Calculated properties

[DFT-HSE06] C₁₂H₁₅N₃O₄ (space group P1): calculated direct band gap = 3.87 eV, calculated electronic band gap Eg with SOC included = 3.82 eV
[DFT-HSE06] Mg₂ScSbO₆ (space group R3): calculated direct band gap = 5.78 eV, calculated electronic band gap Eg with SOC included = 5.71 eV, calculated minimum direct band gap with spin-orbit coupling = 5.77 eV